Computed values

## TlCeIn2Br6 [R3, rhombohedral]
r²SCAN+U results
magnitude of the Ce spin magnetic moment with spin-orbit coupling: 1.00 μB
net spin magnetic moment including spin–orbit interaction: 0.99 μB per formula unit

## La2Ni3RhSn4 [P-4m2]
r2SCAN results
magnitude of the Rh spin magnetic moment with spin-orbit coupling: 0.31 μB
net spin magnetic moment including spin–orbit interaction: 0.91 μB per formula unit

## Hf2CrIn [P4/mmm, tetragonal]
r2SCAN results
magnitude of the Hf spin magnetic moment with spin-orbit coupling: 0.15 μB
magnitude of the Cr spin magnetic moment with spin-orbit coupling: 0.78 μB

## WCrIr6 [P-6m2]
r2SCAN results
magnitude of the Cr spin magnetic moment with spin-orbit coupling: 2.31 μB
magnitude of the Ir spin magnetic moment with spin-orbit coupling: 0.15 μB
net spin magnetic moment including spin–orbit interaction: 1.44 μB per formula unit

## Cs2PtVS4 [Fddd, orthorhombic]
r²SCAN+rVV10 results
magnitude of the Pt spin magnetic moment with spin-orbit coupling: 0.28 μB

## La5AlSn2 [I4/mcm, tetragonal]
r2SCAN results
magnitude of the La spin magnetic moment with spin-orbit coupling: 0.14 μB
net spin magnetic moment including spin–orbit interaction: 1.77 μB per formula unit

## BaRhBiAs [P4/nmm, tetragonal]
r²SCAN+rVV10 results
magnitude of the Rh spin magnetic moment with spin-orbit coupling: 0.45 μB
net spin magnetic moment including spin–orbit interaction: 0.61 μB per formula unit

## L21 Au2MnIn
r2SCAN results
magnitude of the Mn spin magnetic moment with spin-orbit coupling: 4.26 μB
net spin magnetic moment including spin–orbit interaction: 4.27 μB per formula unit

## ZnCrSnS4 [Imma, orthorhombic]
r2SCAN results
magnitude of the Cr spin magnetic moment with spin-orbit coupling: 2.82 μB
net spin magnetic moment including spin–orbit interaction: 2.79 μB per formula unit

## Y2TiTaSi2 [P-4m2, tetragonal]
r2SCAN results
magnitude of the Y spin magnetic moment with spin-orbit coupling: 0.16 μB

## K2TlPu3O12 [R-3m, rhombohedral]
r2SCAN results
magnitude of the Pu spin magnetic moment with spin-orbit coupling: 0.95 μB
net spin magnetic moment including spin–orbit interaction: 0.96 μB per formula unit

## Fe14IrGe [Cmmm]
r2SCAN results
magnitude of the Ir spin magnetic moment with spin-orbit coupling: 0.79 μB
net spin magnetic moment including spin–orbit interaction: 38.51 μB per formula unit

## Lu2Co(SO4)2(TeO3)2 [P-1, triclinic]
r²SCAN+U results
magnitude of the Co spin magnetic moment with spin-orbit coupling: 2.61 μB
net spin magnetic moment including spin–orbit interaction: 3.00 μB per formula unit

## Hf2Co2Ir2ZnAl [P-4m2, tetragonal]
r2SCAN results
magnitude of the Co spin magnetic moment with spin-orbit coupling: 1.29 μB

## PuI2F [R3m, rhombohedral]
r²SCAN+rVV10 results
magnitude of the Pu spin magnetic moment with spin-orbit coupling: 4.33 μB
net spin magnetic moment including spin–orbit interaction: 4.85 μB per formula unit

## CrPt2Cu [Pmmm, orthorhombic]
r2SCAN results
magnitude of the Cr spin magnetic moment with spin-orbit coupling: 2.93 μB

## RbPuI6 [C2/m]
r²SCAN+rVV10 results
magnitude of the Pu spin magnetic moment with spin-orbit coupling: 4.10 μB
magnitude of the I spin magnetic moment with spin-orbit coupling: 0.10 μB

## CeBiBr6 [C2/m]
r²SCAN+rVV10 results
magnitude of the Ce spin magnetic moment with spin-orbit coupling: 1.00 μB

## LiAcPuO5 [C2/c, monoclinic]
r2SCAN results
magnitude of the Pu spin magnetic moment with spin-orbit coupling: 1.79 μB

## Fe4Pd7Pt [P-1]
r2SCAN results
magnitude of the Fe spin magnetic moment with spin-orbit coupling: 3.38 μB
magnitude of the Pd spin magnetic moment with spin-orbit coupling: 0.33 μB
magnitude of the Pt spin magnetic moment with spin-orbit coupling: 0.33 μB
net spin magnetic moment including spin–orbit interaction: 15.65 μB per formula unit

## Ni3Pa(BO3)4 [C2, monoclinic]
r²SCAN+U results
magnitude of the Ni spin magnetic moment with spin-orbit coupling: 1.62 μB
net spin magnetic moment including spin–orbit interaction: 4.99 μB per formula unit

## Fe4Ir2AlSi [P-4m2, tetragonal]
r2SCAN results
magnitude of the Ir spin magnetic moment with spin-orbit coupling: 0.33 μB
net spin magnetic moment including spin–orbit interaction: 10.62 μB per formula unit

## TlCr4VS8 [Cm, monoclinic]
r2SCAN results
magnitude of the V spin magnetic moment with spin-orbit coupling: 1.61 μB

## Hf2CrAl3 [R-3m, rhombohedral]
r2SCAN results
magnitude of the Hf spin magnetic moment with spin-orbit coupling: 0.40 μB
magnitude of the Cr spin magnetic moment with spin-orbit coupling: 2.84 μB

## La3BiCu2O8 [P4mm]
r²SCAN+U results
magnitude of the Cu spin magnetic moment with spin-orbit coupling: 0.56 μB

## Ni2Ir [Cm, monoclinic]
r2SCAN results
magnitude of the Ir spin magnetic moment with spin-orbit coupling: 0.56 μB
net spin magnetic moment including spin–orbit interaction: 2.16 μB per formula unit

## VPdPt14 [P4/mmm, tetragonal]
r2SCAN results
magnitude of the V spin magnetic moment with spin-orbit coupling: 1.33 μB
magnitude of the Pt spin magnetic moment with spin-orbit coupling: 0.08 μB
net spin magnetic moment including spin–orbit interaction: 0.34 μB per formula unit

## Sr2FeReO6 [C2/m]
r²SCAN+U results
magnitude of the Fe spin magnetic moment with spin-orbit coupling: 3.49 μB
magnitude of the Re spin magnetic moment with spin-orbit coupling: 0.45 μB
net spin magnetic moment including spin–orbit interaction: 3.04 μB per formula unit

## Ba3CdRe2O9 [P-3m1, trigonal]
r2SCAN results
magnitude of the Re spin magnetic moment with spin-orbit coupling: 0.66 μB

## Fe2PtO [C2, monoclinic]
r2SCAN results
magnitude of the Fe spin magnetic moment with spin-orbit coupling: 3.26 μB
magnitude of the Pt spin magnetic moment with spin-orbit coupling: 0.48 μB
magnitude of the O spin magnetic moment with spin-orbit coupling: 0.29 μB
net spin magnetic moment including spin–orbit interaction: 7.74 μB per formula unit

## KTlFeCl5 [C2/c, monoclinic]
r²SCAN+U+rVV10 results
magnitude of the Fe spin magnetic moment with spin-orbit coupling: 3.88 μB

## GdZnTl [P63/mmc, hexagonal]
r2SCAN results
magnitude of the Gd spin magnetic moment with spin-orbit coupling: 7.23 μB
net spin magnetic moment including spin–orbit interaction: 7.42 μB per formula unit